bare (0001) β-Si3N4, C atom (bonded to 3 H and C; C-C 1.52 Å) of intact adsorbed Ru(EtCp)2, adsorption density 0.67 nm⁻²; PBEsol ΔSCF on r²SCAN+rVV10 geometries (remark: not checked against measurements; the surface is metastable, as it has a lower form; partly dissociated, with a bond stretched by over 18%); core-level C 1s binding-energy shift (relative to C bonded to 3 H and C in gaseous Ru(EtCp)2): 1.21 eV
zinc-blende GaP, vacancy on the Ga sublattice neighboring a substitutional S impurity at the P site, charge -1, spin 1/2, about Cs symmetry, nucleus: Ga with 4 P at 2.34 to 2.38 Å, 2.34 Å from the atom with the most spin, mean of 2 alike; HSE06 (remark: the isotropic part lacks core polarization); isotropic ⁶⁹Ga hyperfine coupling a: -38.1 MHz; axial ⁶⁹Ga hyperfine coupling b (A∥ = a + 2b): 1.16 MHz
a-GaZnO (Ga:Zn = 5:1), O atom (bonded to 3 Ga at 1.85 to 1.89 Å) (the highest in coupling of 3 such), melt-quench model no. 6, without defects; r²SCAN (remark: such values missed their lab check; a learned potential made the glass); quadrupole coupling C_Q of ¹⁷O: 6.42 MHz; field-gradient asymmetry η: 0.19
aqueous conversion of [Fe(C3H2O4)(OH)(H2O)2]⁻ (trigonal bipyramidal, quintet, ligand bound by 2 carboxyl O) to [Fe(C3H2O4)(OH)(H2O)]⁻ (tetrahedral, quintet, ligand bound by 2 carboxyl O), balanced by liquid water; ligand, in any protonation state: malonate; LC-ωPBE-D3(BJ)/SMD//B3LYP-D4 with no outer waters (remark: not checked against measurements); standard Gibbs energy change at 25 °C: 2.9 kJ/mol
the transition state of the gas-phase protolysis Si(CH3)(NH2)3 + NH3 → Si(NH2)4 + CH4, singlet path; ωB97X-D3(BJ); magnitude of the imaginary frequency: 1067 cm-1; Si-H distance (additional bond between the two reactants): 1.98 Å; Si-H Mayer bond order (additional bond between the two reactants): 0.14; total Hirshfeld charge on the first reactant's atoms: -0.20 e
Ta diffusion along the Σ3(111)[1-10] symmetric tilt GB in fcc Rh; RPBE (remark: the same calculation in r2SCAN missed its lab check); activation energy including any defect formation (along [1-10]): 3.11 eV; activation energy including any defect formation (along [11-2]): 3.11 eV; activation energy in the easiest direction minus the bulk's: -0.34 eV; activation energy in the easiest direction minus the bulk's, plus the segregation energy: -0.41 eV
gas-phase reaction CoCp(CO)2 + Si(OCH3)(OSiH3)3 → Co(CH3O)(CO)2 + Si(OSiH3)3(cyclo[CHCHCHCHCH]), second reactant: a molecular model of a methoxy group; surface modeled: silica; PW6B95-D3(BJ)//ωB97X-D3(BJ) (remark: not checked against measurements; a lower saddle may exist); transition-state enthalpy at 298 K (relative to the separated reactants, triplet path, step 2 of 2): 156.7 kJ/mol
amorphous In-Zn oxide (In:Zn = 2:1), In atom (bonded to 6 O; 2.85 Å from the defect) at interstitial H (charge +1; as a hydroxyl; nearest metals Zn at 2.4 Å, In at 2.5 Å, Zn at 2.5 Å, In at 2.9 Å and Zn at 3.1 Å); r²SCAN (remark: such values missed their lab check, which had only other elements; a learned potential made the glass); quadrupole coupling C_Q of ¹¹⁵In: -179 MHz; field-gradient asymmetry η: 0.45
4H-SiC, antisite Si on the C sublattice neighboring a substitutional Mg impurity at the Si site, on the quasi-cubic site of C and the quasi-cubic site of Si, net spin 1 μB at charge -1 and 0 μB at charge -2; DD-r²SCAN (remark: the pair isn't bound at some charges); mass-weighted displacement ΔQ between the charge states (-1/-2): 0.80 amu^½ Å; largest displacement of an atom between the charge states (-1/-2): 0.06 Å
amorphous In-Ga-Zn oxide (In:Ga:Zn = 3:2:1), O atom (bonded to 1 In, 1 Ga and 1 Zn; 3.18 Å from the defect) at interstitial H (charge -1; as a hydroxyl; nearest metals Ga at 2.6 Å, In at 2.7 Å, In at 2.8 Å, In at 3.0 Å and In at 3.4 Å); LAK on r²SCAN geometries (remark: such values missed their lab check; a learned potential made the glass; it may ionize in a larger cell; metals trap two of the electrons, and in HSE06 such forms are almost never as stable as charge +1); quadrupole coupling C_Q of ¹⁷O: 4.39 MHz
amorphous phase of In-Ga-Zn-O with 2:3:1 cation stoichiometry, O atom (bonded to 1 In and 2 Ga; 3.38 Å from the defect) at interstitial H (charge +1; as a hydroxyl; nearest metals Ga at 2.4 Å, In at 2.5 Å, Ga at 2.5 Å, Ga at 2.8 Å and Ga at 3.0 Å); r²SCAN (remark: such values missed their lab check; a learned potential made the glass; includes a lasting rearrangement of the glass); quadrupole coupling C_Q of ¹⁷O: 4.66 MHz; field-gradient asymmetry η: 0.37
CdS:In (wurtzite, P63mc) with In_Cd on 6.25% of the Cd sublattice, 1.2×10²¹ cm⁻³, periodically repeated neutral impurity, at the pure host's r2SCAN+rVV10 lattice constants, SOC not included; r²SCAN (remark: the same calculation in HSE06 missed its lab check); calculated change in the band gap on doping (between the host-like band edges): -0.179 eV
α-cristobalite SiO2(101) with a single-silanol density of 4.9 nm⁻², band of the bend of OH bonded to Si (mixed with the Si-O stretch of OH bonded to Si; 2 modes per cell) at the reacting site before the step O-SiMe3* + GaMe3 → O-GaMe2* + SiMe4 (earlier: SiMe3(NMe2) binds at O-H and loses NMe2 as HNMe2), supercell cross-section 1.6 nm²; r²SCAN+rVV10 (remark: such values missed their lab check in r2SCAN+rVV10); harmonic wavenumber (intensity-weighted mean): 900 cm-1
interstitial H near the interfaces of Hf0.5Zr0.5O2 over SiO2 on Si(001), depth 0.7 Å in a-SiO2 from interface 1, top Si(001) face/SiO2, binds to 2 Si in charge state +1 and to 1 Si in charge state -1; r²SCAN (remark: one site in one model; not converged with the cell's size; its depth differs with its charge; the same calculation in HSE06 missed its lab check); transition level above valence band of Si (+1/-1): 0.45 eV
reaction AlH3(N(CH3)3)* → AlH2(N(CH3)3)* + H* on Ir(111) precovered with 1.9 hfac per nm², 1.61 nm² cell, hfac: hexafluoroacetylacetonate; harmonic transition-state theory on rev-vdW-DF2 (remark: this method missed its lab check on clean surfaces' barriers; it may split as it lands; may be too fast, as any rise to the separated fragments isn't counted); log10 of the forward rate constant in s⁻¹ (200 °C): 12.1; log10 of the forward rate constant in s⁻¹ (300 °C): 12.3; log10 of the forward rate constant in s⁻¹ (400 °C): 12.5
IrO2 (P42/mnm), Ti migration by the vacancy mechanism, on Ir's site, paired with a vacancy of Ir; RPBE on r²SCAN geometries (remark: the same calculation in r2SCAN missed its lab check; a lower path may be missing); activation energy of diffusion at a fixed vacancy concentration: 4.04 eV
diamond cubic Si (Fd-3m), Al on Si's site next to interstitial Cr, in its lowest form at each charge; HSE06; lowest principal value of the elastic dipole (positive if it expands the crystal) (charge 0): 7.2 eV; middle principal value of the elastic dipole (positive if it expands the crystal) (charge 0): 7.2 eV; highest principal value of the elastic dipole (positive if it expands the crystal) (charge 0): 9.0 eV
CC(O)CC(CF3)O adsorbed on the Al/Cu-terminated (101) surface of θ-CuAl2; rev-vdW-DF2; net Bader charge on the adsorbate: -3.77 e; work function change on adsorption (one adsorbate per 1.88 nm²): 0.30 eV; highest harmonic wavenumber of the adsorbate: 1467 cm-1
h-BN (P63/mmc), Be on B's site next to Be on B's site, at the measured lattice, charge +1, spin 3/2, about C1 symmetry, nucleus: B with 3 N at 1.42 to 1.45 Å, 3.12 Å from the atom with the most spin; PBEsol on HSE06 geometries; isotropic ¹¹B hyperfine coupling a: -5.15 MHz; axial ¹¹B hyperfine coupling b (A∥ = a + 2b): -0.90 MHz; quadrupole coupling eQVzz/h of ¹¹B: 3.52 MHz; net spin on the atom (in its Voronoi cell): 0.001 electrons
outward diffusion of N at the Mo/Si-terminated tetragonal MoSi2(110) surface, the most weakly bound atom of an adsorbed layer of 9.3 N atoms/nm² (5 per cell), with the others left on the surface, from its most stable site up to 2.15 Å deep to that on the surface; RPBE on rescaled rev-vdW-DF2 geometries (remark: not checked against measurements; the layer reconstructs the surface, and other reconstructions may be lower; a whole plane shifted sideways, so it may depend on the slab's size); overall barrier (without zero-point energy): 1.77 eV
zinc-blende InP (F-43m, cubic), vacancy on the P sublattice neighboring a substitutional Se impurity at the P site, charge +1, spin 1/2, about C1 symmetry, nucleus: In with 4 P at 2.55 to 2.57 Å, 8.4 Å from the atom with the most spin; HSE06 (remark: this charge is never the stable one; the isotropic part lacks core polarization); principal ¹¹⁵In hyperfine value (smallest in size): 103 MHz; principal ¹¹⁵In hyperfine value (middle in size): 104 MHz; principal ¹¹⁵In hyperfine value (largest in size): 124 MHz
OsAl (Pm-3m, cubic), Li diffusion by exchange with a vacancy, Al sublattice, paired with V_Al, rich limits at the elemental references or the onset of spontaneous vacancy formation, other compounds not considered; RPBE on r²SCAN geometries (remark: the same calculation in r2SCAN missed its lab check; a lower, disordered structure isn't counted; a lower path may be missing; diffusion in real samples may be far faster); activation energy of diffusion with equilibrium vacancies (Os-rich): 4.88 eV; activation energy of diffusion with equilibrium vacancies (Al-rich): 5.60 eV
an O vacancy with added 2 F near the interface of amorphous La2O3 on amorphous HfO2, 0.5 Å into the amorphous HfO2 from interface 1; HISS (remark: one site in one model; includes a wider rearrangement of the stack; involves a charge at which the stack's own anions bond to each other; its depth differs with its charge; the same calculation in HSE06 missed its lab check); transition level above valence band of amorphous La2O3 (+3/+2): 1.48 eV; transition level above valence band of amorphous La2O3 (+2/0): 1.71 eV
luzonite Ga3AlAs4, Na interstitial, atomically ordered alloy, each species in equilibrium with its pure elemental phase; HSE06 (remark: a lower state may be missing; not checked against measurements); formation energy with Fermi level in mid gap: 0.84 eV; most stable charge with Fermi level in mid gap: 1 e; formation energy with Fermi level at valence band top (charge +1): 0.01 eV
TiN (Fm-3m, cubic), ordered alloy formed by replacing 1 out of every 8 Ti atoms with Hf, neutral Ti7HfN8 cell of symmetry Fm-3m, in tension along [100], other stresses relaxed; r²SCAN (remark: not checked against measurements; earlier instabilities weren't tested; the pure host has one before its peak); ideal tensile strength (first peak of the true stress): 33.1 GPa; engineering tensile strain at the peak stress: 13.8 %; change in the ideal tensile strength from the pure host's: -2.7 %
oxygen vacancy near the interface of silicon (001) with HfSiO4, 7.1 Å into the amorphous HfSiO4 from interface 1, the upper (001) face of Si against HfSiO4, total charge +1, reaction: H in the O vacancy → the vacancy + H on a nearby anion; HISS (remark: one path at one site in one model; not checked against measurements); forward barrier: 2.96 eV
TaN(001)/a-HfO2/TaN(001) MIM structure with 4.8 added oxygen atoms per nm², N vacancy (0.3 Å outside the electrode's outer plane; nearest its centre are O at 1.1 Å, Ta at 2.0 Å and Ta at 2.1 Å) in a stack; PBEsol on r²SCAN geometries (remark: atoms' shifts narrowly missed their lab check; one small model of the interface; the stack has a lower, rebuilt form; includes a wider rearrangement of the stack; atoms move off their sites); initial-state Hf 4f binding-energy shift caused by the defect (one atom 2.7 Å from the defect's centre): 0.02 eV; initial-state O 1s binding-energy shift caused by the defect (one atom 2.8 Å from the defect's centre): 0.17 eV; initial-state O 1s binding-energy shift caused by the defect (one atom 2.9 Å from the defect's centre): -0.19 eV; initial-state O 1s binding-energy shift caused by the defect (one atom 3.0 Å from the defect's centre): 0.11 eV; initial-state N 1s binding-energy shift caused by the defect (one atom 3.1 Å from the defect's centre, the lower in value of 2 sorts there): -0.23 eV; initial-state N 1s binding-energy shift caused by the defect (one atom 3.1 Å from the defect's centre, the higher in value of 2 sorts there): 0.18 eV
perovskite cell of 8 KTaO3 units with 4 of its tantalum atoms replaced by niobium, single SQS, fully relaxed, space group Cc, pseudocubic a ≤ b ≤ c; PBEsol on r²SCAN+rVV10 geometries (remark: this method missed its lab check); optical permittivity along a: 5.58; optical permittivity along b: 5.58; optical permittivity along c: 5.58
clean Ru(0001) surface, band of the skeletal bend at CH bonded to two C and N (mixed with the rock of CH3 bonded to C; Ru-N stretch of N bonded to two C and Ru; the highest in wavenumber of 3 such; one mode per cell) at the reacting site after the step SiH3(NiPr2) → SiH3* + NiPr2*, supercell cross-section 1.0 nm²; PBEsol (remark: such values missed their lab check in r2SCAN+rVV10; the product may have lower forms); harmonic wavenumber: 415 cm-1
Zn replacing Hf near the interface of an amorphous HfO2 layer on amorphous InGa3Zn2O8, depth 5.6 Å in a-HfO2 from interface 2, CN(O) = 7, E_F at the a-InGa3Zn2O8 VBM, chemical potentials from hcp Zn and hcp Hf; r²SCAN (remark: one site in one model; includes a wider rearrangement of the stack; not converged with the cell's size; not checked against measurements); formation energy (charge 0): 9.20 eV; formation energy (charge -1): 9.63 eV
RuAl(110) with a terrace Cl coverage of 4.0 nm⁻², etch step *RuCl2 + *Cl → RuCl3(g) (the Ru is an adatom, and takes Cl from the terrace), 1.00 nm^2 surface supercell; rev-vdW-DF2//r²SCAN+rVV10 (remark: not checked against measurements; its electronic state is in doubt; r2SCAN+rVV10's magnetism here may be an artefact); reaction energy (to the adsorbed products, before desorption): 0.84 eV; reaction energy (to the adsorbed product in its lowest form found): 0.60 eV
Ni2Al3 (P-3m1), interstitial B, another low site, B next to 3 Ni and 4 Al, host Al displaced off the lattice sites, 1.22 Å from the nearest ideal Al site; r²SCAN; Bader charge of B: -0.87 e; Bader volume of B: 11.9 Å³